Simulation summary

Be$_{2}$HgZnTe$_{2}$Se$_{2}$ (Cm, monoclinic) by HSE06 (remark: doubtful: it includes the strain energy of another functional's geometry) => alloy formation enthalpy from the P3m1 parent compounds Be$_{2}$HgZnTe$_{4}$ and Be$_{2}$HgZnSe$_{4}$ 22.48 meV/atom